DFT results

r2SCAN meta-GGA predicts that t-phase HfO2 (P42/nmc) with 6.25% Gd (cation-site basis) and 1.56% compensating O vacancies (O-site basis) (clamped to the polar phase's (001) plane at -1% biaxial strain, in its own lowest orientation, one quasi-random Hf30Gd2O63 cell) (remark: not checked against measurements; the tetragonal cell is distorted, and is tetragonal only on average) has a second-longest pseudocubic lattice parameter of 5.132 Å.